Computed values

Task: estimate the hybrid DFT (HSE06) result for dysprosium-doped wurtzite GaN (25% of cation sites) (zero external stress, random alloy modelled by one Ga36Dy12N48 SQS) (remark: not checked against measurements).
Answer: lattice constant a 3.349 Å and lattice constant c 5.290 Å

Task: estimate the LAK on r2SCAN geometries result for an O atom (neighbours Ga at 1.90 Å (which has 3 O), Ga at 1.94 Å (5 O), Ga at 1.97 Å (4 O); 1.97 Å from the defect) at an O vacancy (charge +1; the missing O was bonded to 2 Ga and 1 Zn; nearest metals Ga at 1.1 Å, Zn at 2.1 Å, Ga at 2.8 Å, Ga at 3.0 Å and Ga at 3.2 Å) in glassy InGaZnO4 (remark: not checked against measurements; a learned potential made the glass; this form is never the stable one in HSE06).
Answer: isotropic ¹⁷O hyperfine coupling -59.5 MHz, principal ¹⁷O hyperfine value (smallest in size) -45.9 MHz, principal ¹⁷O hyperfine value (middle in size) -46.3 MHz and principal ¹⁷O hyperfine value (largest in size) -86.2 MHz

Task: estimate the HSE06-D3(BJ)//r2SCAN+rVV10 result for the etch step (*Si)SiCl3 + H2O(g) → *SiH + SiCl3(OH)(g) (H2O breaking the last Si-Si back bond) on hydrogen-terminated silicon (111) with one Si-H bond per top-layer atom (1.15 nm² surface cell) (remark: its k-points omit Γ, so the gap may be too wide).
Answer: theoretical gap of the thin slab with its surface states (before the step) 1.86 eV, highest occupied level of the slab (before the step, relative to vacuum) -5.62 eV, lowest unoccupied level of the slab (before the step, relative to vacuum) -3.76 eV, theoretical gap of the thin slab with its surface states (at the transition state) 1.84 eV, theoretical gap of the thin slab with its surface states (after the step, with any gaseous product gone) 1.85 eV and highest occupied level of the slab (after the step, with any gaseous product gone, relative to vacuum) -5.29 eV

Q: What does B2GP-PLYP-D3(BJ)//ωB97X-D3(BJ) give for the gas-phase dissociative ionization e⁻ + 4-MeC6H4NH2 → C7H7⁺ (SMILES Cc1cc[c]cc1) + NH2 + 2 e⁻ (parent molecule: 4-methylaniline) (remark: this method's mean absolute error is over its lab check's limit)?
A: The thermochemical threshold energy at 0 K is 12.46 eV.

Task: estimate the scalar-relativistic ωB97M-V result for an isolated pair of neutral S and Ru atoms (lowest electronic state found, head-on collision, by centre-of-mass energy) (remark: not checked against measurements).
Answer: distance of closest approach (at 1 eV) 1.613 Å, distance of closest approach (at 3 eV) 1.551 Å, distance of closest approach (at 10 eV) 1.418 Å, distance of closest approach (at 30 eV) 1.238 Å, distance of closest approach (at 100 eV) 1.002 Å and distance of closest approach (at 300 eV) 0.784 Å

Q: What does DFT (r2SCAN) give for a Zn atom (bonded to 4 O at 1.93 to 2.09 Å) in In-Ga-Zn oxide (amorphous, 4:2:3 metal atomic ratio) (defect-free quenched configuration #4) (remark: such values missed their lab check; a learned potential made the glass)?
A: The quadrupole coupling C_Q of ⁶⁷Zn is 22.0 MHz and the field-gradient asymmetry η is 0.47.

Task: estimate the transition-state theory on rev-vdW-DF2//r2SCAN+rVV10 result for the reaction Ru(tmm)(CO)3 → Ru(tmm)(CO)2* + CO* (Ru(tmm)(CO)3 = tricarbonyl(trimethylenemethane)ruthenium) at a full inhibitor layer of bis(dimethylamino)dimethylsilane (bound by SiMe2(NMe2)2 → SiC6H17N2* + ½ H2; 1.9 per nm²), less one molecule per cell, on clean Ru(0001) surface (in-plane cell area 1.57 nm², pressure of the gas 10 Pa) (remark: not checked against measurements; from a constrained structure, not a true saddle; the product can fall back, so it assumes a further step that takes 1 s; with estimated vibrations).
Answer: log10 of the net rate per site in s⁻¹, ignoring competing reactions (150 °C) 1.9, log10 of the net rate per site in s⁻¹, ignoring competing reactions (250 °C) 1.5 and log10 of the net rate per site in s⁻¹, ignoring competing reactions (350 °C) 1.3

Q: What does RPBE//r2SCAN+rVV10 give for the reaction O-H* + O-WCl4* → (O)2WCl3* + HCl (later ligand exchange; following O-H* + WCl5 → O-WCl4* + HCl; the grafted W is bonded to one O of the surface) on hydroxylated α-Al2O3 substrate, (0001) face, bridging OH site density 15.3 nm⁻² (1.37 nm² surface cell) (remark: r2SCAN+rVV10 missed its lab check on barriers)?
A: The activation barrier is 1.05 eV and the reverse barrier (from the adsorbed products) is 0.69 eV.

Task: estimate the r2SCAN-D4//ωB97X-D3(BJ) result for the gas-phase dissociative electron attachment e⁻ + SiF3(StBu) → SiF3 + StBu⁻ (remark: not checked against measurements).
Answer: thermochemical threshold energy at 0 K 1.94 eV

Task: estimate the rev-vdW-DF2 result for Al(CH3)2F on the Al-terminated (100) surface of RuAl precovered with 13.0 F/nm² (surface cell area 1.07 nm²) (remark: the layer rearranges into a higher form than its reference, and a lower one may exist; an adsorbed state may be short-lived).
Answer: shortest bond from adsorbate Al to surface Al 2.70 Å, shortest bond from adsorbate Al to surface Ru 2.79 Å, shortest bond from adsorbate C to surface Al 2.33 Å, shortest bond from adsorbate F to surface Al 1.89 Å, longest Al-C bond length within the adsorbate 2.04 Å and Al-F bond length within the adsorbate 1.76 Å

Q: What does PBEsol ΔSCF on r2SCAN+rVV10 geometries give for an O atom (in OH; bonded to H, and to Si of the surface; donating an H bond to N) of reacted H2O (split into OH (on Si) and H (on N)) on clean β-Si3N4(0001) surface (adsorbed at a surface density of 0.67 × 10¹⁴ per cm²) (remark: its lab check passed, but had no case like this; the surface is metastable, as it has a lower form; other products may be lower)?
A: The core-level O 1s binding energy (from the vacuum level of the adsorbate-free surface, calibrated to one measured line) is 537.08 eV.

Task: estimate the rev-vdW-DF2 result for the band of the rock of SiH3 bonded to O (2 modes per cell) at the reacting site before the step O-SiH3* + H2O → O-SiH2(OH)* + H2 (earlier: SiH3(NiPr2) binds at O-H and loses NiPr2 as HNiPr2) on α-cristobalite SiO2(101) with 4.9 single silanols per nm² (1.6 nm² cell) (remark: such values missed their lab check in r2SCAN+rVV10).
Answer: harmonic wavenumber (intensity-weighted mean) 715 cm-1

Task: estimate the hybrid DFT (HSE06) result for wurtzite AlN with Nd on 33.3% of the cation sites (stress-free, one quasi-random Al32Nd16N48 cell) (remark: the same calculation in r2SCAN+rVV10 missed its lab check).
Answer: optical permittivity perpendicular to c 5.44 and optical permittivity along c 5.45

Task: estimate the PBE0-D3(BJ)//ωB97X-D3(BJ) result for the gas-phase dissociative ionization e⁻ + Si2H5 → SiH3SiH⁺ + H + 2 e⁻ (remark: not checked against measurements).
Answer: thermochemical threshold energy at 0 K 11.25 eV

Q: What does RPBE//r2SCAN+rVV10 give for the reaction Ti(NMe2)4 → Ti(NMe2)3* + NMe2* (dissociative adsorption) on Mo(110) clean surface (1.12 nm² surface cell) (remark: r2SCAN+rVV10 missed its lab check on barriers)?
A: The activation barrier (from the adsorbed state) is 0.46 eV, the transition-state energy (relative to the separated reactants) is 0.50 eV, the reverse barrier is 0.13 eV and the overall barrier (largest rise from any state to a later one) is 0.50 eV.

Task: estimate the scalar-relativistic r2SCAN result for an isolated pair of neutral K and Te atoms (lowest electronic state found, spin-unrestricted).
Answer: expectation value of S² (1.2 Å apart) 0.75, expectation value of S² (1.3 Å apart) 0.75, expectation value of S² (1.4 Å apart) 0.75, expectation value of S² (1.5 Å apart) 0.75, expectation value of S² (1.6 Å apart) 0.75 and expectation value of S² (1.8 Å apart) 0.75